First-principles data

When tetragonal Cd<sub>2</sub>Ge<sub>7</sub>O<sub>16</sub> in #117 (gap: HSE06, wavelength: 589, thickness: 500) is calculated with r2SCAN with independent particles and HSE06's gap, at 589 nm, the n at 589 nm (for ħω < direct E<sub>g</sub>) is 1.839 and the double refraction at 589 nm (if that is longer than the direct-gap wavelength) is 0.004. When monoclinic CaNaO<sub>6</sub>TaTi in #4 is calculated with r2SCAN meta-GGA, the bulk modulus B<sub>0</sub> is 150 GPa. We ran HSE06 hybrid DFT on rhombohedral AlAuS<sub>2</sub> in #166 and found that its calculated E<sub>g</sub> is 2.51 eV. We ran r2SCAN meta-GGA on CaPo in Fm-3m and found that its crystallographic density D<sub>x</sub> is 5.92 g cm⁻³, its energy relative to competing phases is -428 meV/atom and its atomization energy per atom is 3.77 eV per atom. Experimentally, it has a density of 6.04 g/cm³ (halite type). When the (2 1 0) antiperovskite BPbSc<sub>3</sub> surface is calculated with r2SCAN meta-GGA, the vacuum work function is 3.50 eV. We ran Boltzmann equation in r2SCAN on orthorhombic CdO<sub>5</sub>Zn<sub>4</sub> in #36 (temperature: 300) and found that its average κ<sub>L</sub> at 300 K (BTE, r2SCAN) is 10.93 W/m-K, its 300 K lattice thermal conductivity (LTC) in the lowest-κ direction from r2SCAN Boltzmann transport calculations is 8.60 W/m-K, its κ<sub>L</sub> anisotropy (max/min) at 300 K from the r²SCAN phonon BTE is 1.65, its mean phonon Γ/ω (r2SCAN, 300 K) is 1.1 % and its wave-like tunneling fraction of the lattice thermal conductivity at 300 K calculated with r2SCAN is 3.41 %. We ran r2SCAN meta-GGA on Sc3RuB7 in Cmcm and found that its net magnetic moment μ is 0.00 μB per atom. We ran G₀W₀@r2SCAN on trigonal CaGe<sub>2</sub> (calcium digermanide) in #164 and found that its G0W0 quasiparticle lifetime of electrons 2 eV above the Fermi level is 12.3 fs, its G₀W₀ IMFP for 2 eV electrons is 5.6 nm, its G₀W₀ IMFP for 5 eV electrons is 1.1 nm, its inelastic lifetime τ of 2 eV holes in the G0W0 approximation is 12.5 fs and its G0W0 hole inelastic mean free path at 2 eV is 7.4 nm.